Computed values

LAK on r2SCAN geometries run on amorphous InGaZnO4 of low density (5.53 g/cm³), O atom (bonded to 1 Ga and 3 Zn; 3.05 Å from the defect) at an O vacancy holding two H (charge 0; as two H on metals; the missing O was bonded to 1 In and 2 Ga; nearest metals Ga at 1.6 Å, In at 2.2 Å, Ga at 2.5 Å, Zn at 2.9 Å and Ga at 3.6 Å) (remark: such values missed their lab check; a learned potential made the glass) finished: ¹⁷O quadrupolar coupling constant C_Q = -1.37 MHz